DFT results

- cubic GaAs (F-43m, no. 216), As-site Bi impurity at the Lomer edge dislocation with Ga core, Burgers vector 1/2⟨110⟩, line along ⟨110⟩, glide plane (001), core structure: 5/7 ring, one defect per 16.0 Å of line: r2SCAN (remark: the crystal between the cell's cores is strongly sheared) distance from Bi to its nearest atom (at the core, charge 0) 2.73 Å, Löwdin charge of Bi (at the core, charge 0) 0.18 e, distance of its best site from the core's centre (charge 0) 2.6 Å, excess Voronoi volume of its best site in the clean core (charge 0) 23.7 %